Simulation summary

With r2SCAN, we obtain for YScAg4 (Cmmm, #65) an energy of formation of -0.29 eV per atom.